PBEsol ΔSCF on r2SCAN+rVV10 geometries predicts that a surface Ru atom (bonded to H and 9 Ru, and to C of the adsorbate; 1.2 Å below the adsorbate-free surface's top heavy atom) beside intact adsorbed CH3 on O-precovered Ru(0001) (0.25 ML, hcp sites, 2×2) (coverage 0.99 per nm²) has a core-level Ru 3d5/2 binding energy (from the Fermi level, calibrated to one measured line) of 279.67 eV and a core-level Ru 3d5/2 binding-energy shift (relative to the substrate's own line) of -0.32 eV. PBEsol ΔSCF on r2SCAN+rVV10 geometries gives a surface Ru atom (bonded to 6 Al and 4 Ru, and to Ga of the adsorbate; level with the adsorbate-free surface's top heavy atom; one of 2 alike) beside reacted GaEt3 (split into C2H5Ga (on Al and Ru) and 2 × C2H5 (on Ru)) on clean RuAl(110) (coverage 1.00 per nm²) (remark: its lab check passed, but had no case like this; its calibration, in a metal, may not carry over; other products may be lower) a core-level Ru 3d5/2 binding energy (from the Fermi level, calibrated to one measured line) of 278.69 eV.